{"formula": "ordered Ta0.5Nb0.5N", "sg": "P-6", "xc": "DFT-r2SCAN", "DOS within ~0.4 eV of EF [states/eV per atom]": 0.101}